First-principles data

| Formula | Case | Functional | Remark | log10 of the fractional coverage of physisorbed or chemisorbed intact molecules in equilibrium with the gas at 250 °C, not counting reactions |
|---|---|---|---|---|
| a-SiO2 with a surface OH coverage of 4.1 per nm² | H2 adsorbed on a full inhibitor layer of methanesulfonic acid (bound by MeSO3H + OH* → CH3SO3* + H2O; 3.4 per nm²), at a gas pressure of 10 Pa, in a 1.45 nm² simulation cell | transition-state theory on ωB97M-V//r2SCAN+rVV10 | r2SCAN+rVV10 missed its lab check on layers' densities and losses; one patch of a glass that a learned potential made; the slab has a lower form | -7.3 |